Simulation summary

crystal & symmetry & system & method & remark & result \\
\hline
(110) RuRhPt$_2$Al$_4$ surface & P4mm & 8.7 Å thick & HSE06 hybrid DFT & doubtful: it includes the strain energy of another functional's geometry & surface energy γ 1.64 J/m2 \\
Sn5Ge7 & P2 & Si substituting for Ge (site 4 of 4), 1 in 14 & HSE06 hybrid DFT & - & mean density of states in a window of roughly ±0.4 eV centred on E$_F$ 0.035 states/eV per atom \\
Y3TiGa12 & P4/mmm & neutral Ga vacancy (site 3 of 5), 32-atom cell & r2SCAN+D3(BJ) & - & mean density of states in a window of roughly ±0.4 eV centred on E$_F$ 0.380 states/eV per atom \\
Pt$_7$PdGe$_2$Si$_6$ & Pm & neutral platinum-site vacancy (site 3 of 7), 32-atom cell, chemical potentials of the pure elements & r2SCAN meta-GGA & - & E$_f$ 1.36 eV \\
SrRh$_2$SiGe & Cmme & substitutional aluminum impurity at the silicon site, 1/6 substitution & r2SCAN meta-GGA & - & substitution energy E$_{sub}$ 0.29 eV \\
(10-11) Ta$_6$V$_7$ surface & R-3m & 12.8 Å thick & HSEsol & - & calculated E$_g$ 0.00 eV \\
TiNiCu2 & P4/nmm & (100) surface, 9.2 Å film & EAM (force field) & - & surface energy γ 1.76 J/m2 \\
ZrTi$_3$NbN$_5$ & R3m & neutral antisite niobium on the titanium sublattice (site 1 of 3), 40-atom host supercell & r2SCAN meta-GGA & - & average displacement of first-nearest-neighbor atoms away from the defect site 0.042 Å \\
VFe2Ni & P4/mmm & neutral Ni vacancy, 32-atom cell & r2SCAN+rVV10 & doubtful & mean density of states in a window of roughly ±0.4 eV centred on E$_F$ 0.596 states/eV per atom; spin polarization around the Fermi energy -82.56 %; net spin magnetisation per cell 22.21 μ_B; max. atomic spin moment m$_s$ 2.507 μ_B \\
Pt$_3$B$_2$ & R-3c & substitutional carbon impurity at the boron site, 1/16 substitution & DFT (PBEsol) & - & mean density of states in a window of roughly ±0.4 eV centred on E$_F$ 0.169 states/eV per atom \\
lanthanum platinum borocarbide & I4/mmm & substitutional phosphorus impurity at the carbon site, 1/5 substitution & DFT (PBEsol) & - & mean density of states in a window of roughly ±0.4 eV centred on E$_F$ 0.383 states/eV per atom \\
PbGeSn2Se3Te & Amm2 & - & HSE06 hybrid DFT & - & orientationally averaged effective hole mass (harmonic average) 0.195 m_0 \\
Lu$_4$S$_5$O$_3$ & Cm & - & DFT-LDA & - & orientationally averaged effective hole mass (harmonic average) 1.015 m_0 \\
BeZnS$_2$ & Pmc2$_1$ & - & PET-OMAD-S (machine-learned potential) & - & G$_{Hill}$ 44.93 GPa; Young's modulus E in the Hill approximation 114.3 GPa; Poisson's ratio (Voigt–Reuss–Hill average) 0.272; v$_L$ (polycrystal) 6.432 km/s; isotropic aggregate V$_S$ 3.597 km/s; θ$_D$ from elastic constants 467.7 K \\
BaCu2Sb2Se6 & P-1 & (010) surface, 6.8 Å film & HSE06 hybrid DFT & - & valence band maximum below the vacuum level 5.74 eV \\
Ba$_2$La$_2$NiTe$_2$O$_{12}$ & R-3 & neutral native nickel interstitial, 38-atom host supercell & DFT (PBEsol) & - & calculated largest spacing between adjacent energy levels near the Fermi level 0.336 eV; calculated energy of the lowest unoccupied state relative to the highest occupied state 0.000 eV \\